First-principles data

With GGA-PBE, we obtain for Cd2MnZnTe4 in #8 ([100] axis strained by +3%, remaining dimensions unchanged) a magnetization M of 0.6 Bohr magnetons per atom. With PET-OMat-S (machine-learned potential), we obtain for CsCl-type CeMg a Voigt–Reuss–Hill shear modulus of 18.68 GPa, a Young's modulus E in the Hill approximation of 45.94 GPa, an elastic tensor component C11 of 34.69 GPa, an elastic tensor component C12 of 25.08 GPa, an elastic tensor component C44 of 41.98 GPa and a Poisson's ratio ν_H in the Hill approximation of 0.229.